First-principles data

With HSE06, we obtain for a defect pair of a carbon vacancy and vanadium replacing silicon in 4H-SiC (on h-site C and h-site Si, spin moment 0 μB for charge -1 and 1 μB for charge -2, metastable state at charge -2) (remark: such values missed their lab check) an emission width at 0 K (hole capture at charge -2) of 0.36 eV.
With HSE06, we obtain for N_S in 2H-WS2 (space group P6_3/mmc) (N↑ − N↓ equivalent to 1 μB at q = 0 and 0 μB at q = -1) (remark: such values missed their lab check) an emission width at 0 K (electron capture at charge 0) of 0.06 eV and an emission width at 0 K (hole capture at charge -1) of 0.05 eV.